| Formula | System | Functional | Remark | Slab KE at t = 28 fs [eV] | Slab KE at t = 40.7 fs [eV] | Slab KE at t = 73.4 fs [eV] | Slab KE at t = 143.6 fs [eV] | Slab KE at t = 224.1 fs [eV] | Slab KE at t = 304.7 fs [eV] |
|---|---|---|---|---|---|---|---|---|---|
| Si(111):CH3 (1 ML, atop every top Si) | one impact of a neutral 50 eV Ar atom, along the normal, aimed 0.1 Å from the highest Si atom, closest distance of the line 0.96 Å to H 2.3 Å above the top and 0.99 Å to H 2.3 Å above the top, with the slab at 0 K, depths taken from the host's highest atom, positive beneath, negative above | r2SCAN molecular dynamics | one trajectory, not a mean | 24.11 | 30.87 | 24.34 | 7.92 | 10.90 | 8.91 |